First-principles data

When AlGa3Sb4 (P-43m) is calculated with PBE+D3(BJ) (remark: doubtful: the gap is so narrow that the bands may be crossed or inverted), the computed VBM–CBM gap is 0.08 eV. We ran DFT (PBEsol) on chalcopyrite CuAlSe2 (+3% biaxial strain in the (001) plane, other dimensions held) and found that its average nearest-neighbour interatomic distance is 2.450 Å, its distance from copper to the closest atom in its first coordination shell is 2.450 Å and its maximum first-shell bond length around copper is 2.450 Å.